| formula | symmetry | system | method | remark | result |
|---|---|---|---|---|---|
| V2CrMoPt8 | Fmmm, no. 69 | - | DFT-LDA | not the ground state; doubtful: it includes the strain energy of another functional's geometry | energy of mixing from VMoPt4 and VCrPt4 in the Pmmm structure -3.985 meV/atom |
| ZrAg2Ga | I4/mmm, no. 139 | - | DFT (PBEsol) | without LO-TO splitting | highest zone-center phonon frequency 195 cm-1 |
| CdPbGeO4 | Pmc21 | +1.6% biaxial strain in the (100) plane, other dimensions held | HSEsol+SOC | doubtful | calculated smallest direct gap 0.325 eV |
| Zn2Ga2Sn2Sb5P | C2 | - | PET-OMat-S (machine-learned potential) | - | formation energy -0.06 eV/atom |
| VMo2Mn | F-43m, no. 216 | - | RPA@PBEsol | doubtful: it includes the strain energy of another functional's geometry | formation energy -0.07 eV/atom |
| Co2In3 | P-3m1, no. 164 | - | SCAN | - | net magnetic moment 0.47 μB/atom |
| Mg3ZnS3Te | R3m, no. 160 | - | PET-MAD-S 1.6 (machine-learned potential) | - | formation energy -1.32 eV/atom |
| LaYRhGe | Amm2, no. 38 | - | DFT (PBEsol) | - | density of states within about 0.2 eV of the Fermi level 0.733 states/eV per atom; mean Fermi velocity 2.979 10⁵ m/s; shear modulus (Hill average) 32.57 GPa; Young's modulus (Hill average) 86.44 GPa; Drude plasma energy (mean over directions) 2.878 eV; resistivity times mean free path, ρλ (mean over directions) 18.87 10⁻¹⁶ Ω m² |
| Co2TaAl3 | Cmmm, no. 65 | - | OFR2 | - | density of states within about 0.2 eV of the Fermi level 0.678 states/eV per atom |
| CsZnAs | P-6m2, no. 187 | - | DFT (PBEsol) | - | bulk modulus 33 GPa |
| MnReIr10 | C2/m | - | HSE06 hybrid DFT | - | calculated band gap 0.00 eV |
| CaGa4O7 | C2/c, no. 15 | - | r2SCAN meta-GGA | - | lattice constant a 13.11 Å; lattice constant b 9.120 Å; lattice constant c 5.617 Å; density 4.407 g/cm³; mean distance to the nearest neighbour 1.866 Å; β of the conventional cell 104.8 ° |
| Ag4RhCu | I422, no. 97 | - | MACE-MPA-0 (machine-learned potential) | without LO-TO splitting | highest zone-center phonon frequency 256 cm-1 |
| PtNiSi2 | Pmn21, no. 31 | - | rSCAN | - | density of states within about 0.2 eV of the Fermi level 0.273 states/eV per atom |
| Au2AgCu | Immm, no. 71 | - | SevenNet-0 (machine-learned potential) | - | bulk modulus 121 GPa |
| Sr4Mg4SiGe3 | Pm, no. 6 | - | r2SCAN meta-GGA | - | volume 25.7 Å³/atom |